Task: estimate the optB88-vdW result for AgH₂N in P4₂/ncm.
Answer: formation energy 0.10 eV per atom

Q: What does PBE+U give for Na₂Mn₂F₇ in Imm2?
A: The formation energy is -2.93 eV per atom.

Task: estimate the DFT-LDA result for TaNb₂CN₂ in Immm.
Answer: formation energy -1.32 eV per atom

Task: estimate the PBE+D3(BJ) result for SnPtS₂Se₂ in P2/m.
Answer: formation energy -0.45 eV per atom

Task: estimate the DFT (PBEsol) result for FeRu in Fd-3m (remark: not the ground state).
Answer: formation energy 0.17 eV per atom

Task: estimate the DFT (r2SCAN) result for ordered Si₁.₅Ge₀.₅C in P3m1.
Answer: formation energy 0.18 eV per atom

Task: estimate the DFT (r2SCAN) result for TiMo in Cmmm.
Answer: formation energy -0.07 eV per atom

Task: estimate the MACE-MPA-0 (machine-learned potential) result for Hf₃Al₅ in Pmmm.
Answer: formation energy -0.39 eV per atom

Task: estimate the DFT-LDA result for Ga₂PCl in P3m1.
Answer: formation energy -0.30 eV per atom

Task: estimate the DFT (PBE) result for Mn₆CBi₄ in P6₃/mmc.
Answer: formation energy 0.23 eV per atom

Q: What does DFT (PBEsol) give for KYF4 in R-3m?
A: The formation energy is -3.73 eV per atom.

Task: estimate the SevenNet-l3i5 (machine-learned potential) result for Au₃Cu₅O₄ in C2.
Answer: formation energy -0.27 eV per atom

Q: What does DFT (PBEsol) give for Ge₂O₃ in P2₁/c?
A: The formation energy is -1.46 eV per atom.

Task: estimate the DFT (PBE) result for ScCu₂InO₄ in P2/m.
Answer: formation energy -1.74 eV per atom

Task: estimate the DFT (PBE) result for β-Ge₃N₄.
Answer: formation energy -0.03 eV per atom
Measurements on Ge3N4 (phase not stated) find a formation enthalpy of -61.9 kJ/mol (298 K).

Task: estimate the PET-OMat-S (machine-learned potential) result for NdCoB₂ in Pmn2₁.
Answer: formation energy -0.22 eV per atom